When Fe3NiP4 (Pm) (+1.5% uniaxial strain along [100]) is calculated with DFT-PBEsol, the density of states within about 0.2 eV of the Fermi level is 0.422 states/eV per atom, the energy relative to the unstrained cell is 2.816 meV/atom and the uniaxial stress, positive in tension is 5.443 GPa.
When karrooite (magnesium dititanate) (Cmcm, #63) is calculated with DFT-PBE (remark: doubtful), the hole mass (harmonic mean over directions) is 1.123 m_e.
We ran PET-OMat-S (machine-learned potential) on ordered W0.5Mo1.5Ta0.5Nb0.5 (Cmm2, #35) and found that its shear modulus (Hill average) is 83.79 GPa, its Young's modulus (Hill average) is 224.6 GPa, its Poisson's ratio (Hill average) is 0.340, its longitudinal speed of sound in a polycrystal is 5.274 km/s, its transverse speed of sound in a polycrystal is 2.596 km/s and its elastic Debye temperature is 340.2 K.
When AlSc3Zn2O8 (R-3m, #166) (biaxially strained by +2% in the (0001) plane) is calculated with DFT-PBEsol, the computed smallest direct gap is 2.889 eV.
We ran MACE-MPA-0 (machine-learned potential) on Cr2GaC MAX phase (P63/mmc) (-1.5% uniaxial strain along [1-100]) and found that its volume is 11 Å³ per atom.
We ran PET-OMat-S (machine-learned potential) on CoFeB (Amm2, #38) and found that its lowest optical phonon at the zone centre (negative if imaginary) is 154.5 cm⁻¹.
When AlB5N6 (Cm, #8) (16 GPa) is calculated with HSE06@PBE, the computed smallest direct gap is 7.249 eV.
We ran LAK on ordered TiS0.75Se0.75Te0.5 (Pm, #6) (in the Mo4S3Se3Te2 lattice) and found that its computed band gap is 0.0 eV.